Computed values

Within LDA, WAs<sub>2</sub> (tungsten diarsenide) (space group I4/mmm, #139) is found to have an average volume per atom of 17 A^3/atom. GeSi<sub>4</sub>C<sub>4</sub>Sn (space group P3m1, #156) (at 2 GPa) was studied in rev-vdW-DF2, where its average volume per atom equals 13 A^3/atom. MnAgNaO<sub>2</sub> (space group Cccm, #66) was studied in PBE+U, where its average volume per atom equals 15 A^3/atom. Within PET-OMat-S (machine-learned potential), CdPbS<sub>2</sub> (space group P3m1, #156) is found to have an average volume per atom of 31 A^3/atom.